Calculated properties

Compound & Space group & Case & Functional & Remark & Result \\
\hline
WTa7 & P2/m, monoclinic & - & SCAN & - & density of electronic states g(E) within roughly 0.2 eV on either side of the Fermi level 1.124 states/eV per atom \\
C54 TiSi2 & Fddd, orthorhombic & uniaxial strain ∥ [001]: +3% & PBEsol & - & density of electronic states g(E) within roughly 0.2 eV on either side of the Fermi level 0.397 states/eV per atom \\
Fe2CuPt3Ni2 & Pmmm, orthorhombic & - & TPSS & not the ground state & density of electronic states g(E) within roughly 0.2 eV on either side of the Fermi level 0.798 states/eV per atom; spin polarisation in the vicinity of the Fermi level -53.26 %; largest local magnetic moment (spin contribution) 3.075 μB \\
PtPdSi2 & Pmc21, orthorhombic & +2% uniaxial deformation along [001], cell otherwise fixed & rev-vdW-DF2 & - & density of electronic states g(E) within roughly 0.2 eV on either side of the Fermi level 0.253 states/eV per atom; E_strained − E_unstrained 4.675 meV atom⁻¹; axial stress under uniaxial loading (tensile positive) 4.736 GPa \\
ReSSe & R3m, rhombohedral & - & optB88-vdW & - & density of electronic states g(E) within roughly 0.2 eV on either side of the Fermi level 0.927 states/eV per atom; average Fermi velocity 2.577 10⁵ m/s; Hill shear modulus 20.23 GPa; Hill-averaged Young's modulus 52.36 GPa; C11 88.34 GPa; C12 12.49 GPa \\
Ta5C2N3 & R-3m, rhombohedral & at a pressure of 8 GPa & vdW-DF-cx & - & density of electronic states g(E) within roughly 0.2 eV on either side of the Fermi level 0.370 states/eV per atom \\
NiBN2 & P-3m1, trigonal & at a pressure of 8 GPa & rev-vdW-DF2 & - & density of electronic states g(E) within roughly 0.2 eV on either side of the Fermi level 0.285 states/eV per atom \\
Rb2Sn2O5 & P4/mmm, tetragonal & uniaxial strain ∥ [100]: +2.4% & PBE & - & density of electronic states g(E) within roughly 0.2 eV on either side of the Fermi level 0.103 states/eV per atom; E_strained − E_unstrained 2.088 meV atom⁻¹; axial stress under uniaxial loading (tensile positive) 1.976 GPa \\